crystal, space group, functional, elastic constant C33 [GPa], elastic constant C44 [GPa], Poisson's ratio (Hill average), longitudinal speed of sound in a polycrystal [km/s], transverse speed of sound in a polycrystal [km/s], elastic Debye temperature [K]
BaAuP, I-4m2, DFT-r2SCAN, 127.1, 25.09, 0.294, 3.608, 1.950, 219.3